crystal; space group; system; theory; remark; result
HfPtAl; P-62m; cobalt incorporated on the platinum sublattice (next to 3 Al and 6 Hf), site fraction 1/9; PBEsol; -; "unit-cell parameter a 7.107 angstrom; lattice constant c 3.481 angstrom; average distance from the dopant site to its 9 nearest neighbors 2.666 angstrom; atomic volume change ΔΩ/Ω_0 -1.529 %"
SrNiCuSi; P-6m2; (11-20) slab, film thickness 8.1 Å; HSE06; -; DOS within ~0.2 eV of E_F 0.413 states/eV per atom
NaLuSe2; R-3m; (11-20) slab, film thickness 4.0 Å; LDA; -; computed direct band gap 2.397 eV
BaNiO3; P63mc; cadmium incorporated on the nickel sublattice, site fraction 1/6; DSH; -; "total spin moment per cell 2 μB; maximum local spin moment 1.073 μB"
CaLaCuSSe2; Cmcm; neutral S vacancy, 36-atom cell; HSE06; -; "computed largest energy gap near the Fermi level 0.869 eV; computed energy separation between the highest filled and lowest empty states 0.644 eV"
V3MoRu12; Imm2; -; HSE06; doubtful: the cells may differ in a second way, such as a distortion that only some of them made, so their differences needn't come from the stated change; DOS within ~0.4 eV of E_F 0.853 states/eV per atom
MnSnSe4; C2/m; -; HSE06; -; magnetization M 0.5 Bohr magnetons per atom
Hf3GaN; Cmcm; (110) slab, film thickness 6.4 Å; r2SCAN; -; work function Φ 3.6 eV
Ba8IrO2; P-1; neutral oxygen self-interstitial, supercell size: 33 atoms; HSE06; doubtful: the average over energy may be far from the value at the Fermi level itself, and can even change the other way; DOS within ~0.4 eV of E_F 0.668 states/eV per atom
MgPdGa; I4mm; (100) slab, film thickness 6.5 Å; rMS-RPBEl; doubtful: it includes the strain energy of another functional's geometry; γ_surf 1.3 J/m2
Ta4Cr; I4/m; -; HSE06; -; computed bandgap 0.0 eV
Ca2CdAsSb; Cmc21; (100) slab, film thickness 4.4 Å; TASK; -; ionisation energy 3.5 eV